DFT results

Formula	Space group	Case	Functional	Formation energy [eV]
CaAu$_{7}$	Fm$\bar{3}$m, no. 225	V$_{Au}^{0}$ (next to 10 Au and 2 Ca), 32-atom supercell, Au-rich conditions	DFT-PBEsol	0.53